DFT results

r2SCAN+rVV10 run on amorphous-phase GeS2, reaction S-S + H2O → S-OH + H-S of one molecule with one S-S bond, at one 2.06 Å bond picked for a low transition state, with the attacked S bonded to 1 S and 1 Ge, and the leaving S to 1 S and 1 Ge at an angle of 106° to the bond, with the molecule beside it, before it reacts (remark: a learned potential made the glass) finished: interatomic distance between the attacked and leaving sulfur atoms = 2.06 Å, S–O distance (attacked atom to the molecule's O) = 3.17 Å, interatomic distance between the reacting molecule's O and the migrating H = 0.97 Å, distance between the leaving-group sulfur and the transferring hydrogen = 4.62 Å